Simulation summary

The etch step (*O)2SiCl2 + Cl2(g) → (*O)SiCl3 + *OCl (Cl2 breaking the Si-O back bond) on α-quartz SiO2(0001) with 9.7 geminal silanols per nm² (1.44 nm² cell) was studied in RPBE//r2SCAN+rVV10 (remark: not checked against measurements), where its energy change on adsorption of the intact reactant (negative if bound) equals 0.17 eV and its energy change on forming the product from the separated reactants equals 2.84 eV.

the dissociation of adsorbed hfac into CF3C(O)CC(CF3)O* and H* on Ru(0001) (hfac: hexafluoroacetylacetonate) was studied in r2SCAN+rVV10//rev-vdW-DF2 (remark: not checked against measurements), where its ΔE_rxn (species adsorbed separately) equals 0.08 eV.

Within r2SCAN+rVV10, the reaction NH3(g) → NH2* + H* (dissociative adsorption; NH2 goes to the Al atom and H to the N atom) at two top atoms that surface each other across a trough (bare Al and bare N) on clean AlN(10-10) (1.23 nm² cell) (remark: not checked against measurements) is found to have an energy of adsorption before reaction, with negative values for bound states of -1.95 eV and an E(product) − E(separated reactants) of -2.08 eV.

Within r2SCAN+rVV10, one Kr atom in organosilicate glass (SiCOH) with one methyl group to three Si (modelled as Si30C10O55H30) (at one cell's lowest site, centred 2.74 Å from the nearest atom of the undisturbed glass, closest contact Kr to H 3.02 Å) (remark: not checked against measurements; the glass is a bond-switching model) is found to have an insertion energy (from the gas phase, negative when bound) of -0.25 eV and a ΔZPE of dissolution of 0.01 eV.

Within LAK on r2SCAN geometries, a Zn atom (bonded to 5 O; 2.85 Å from the defect) at interstitial H (charge +1; as a hydroxyl; nearest metals Ga at 2.4 Å, Ga at 2.5 Å, Zn at 2.8 Å, Zn at 2.9 Å and Zn at 3.3 Å) in amorphous Ga-Zn oxide (Ga:Zn = 2:1) (remark: such values missed their lab check; a learned potential made the glass; includes a lasting rearrangement of the glass) is found to have a C_Q(⁶⁷Zn) of 18.4 MHz.

Within PBEsol ΔSCF on r2SCAN+rVV10 geometries, a Si atom (bonded to 3 H and N) of intact adsorbed SiH3(NEt2) on clean Si(100)-p(2×2) with buckled dimers (adsorbate coverage of 0.85 per nm²) (remark: not checked against measurements; at best metastable, as a reacted form is lower) is found to have a core-level Si 2p3/2 binding-energy shift (relative to Si bonded to 3 H and N in gaseous SiH3(NEt2)) of -0.46 eV.

gaseous V(OiPr) (name: isopropoxovanadium) was studied in ωB97X-D3(BJ), where its V–O distance equals 1.806 Å.

substitutional Re on the S site in freestanding 2H-MoS2 monolayer was studied in rev-vdW-DF2 (remark: a lower bound, as the guest's own compounds aren't counted; not checked against measurements), where its E_f(q = 0), Mo-rich, μ_Re = μ(hcp Re) equals 4.99 eV and its E_f(q = 0), S-rich, μ_Re = μ(hcp Re) equals 6.33 eV.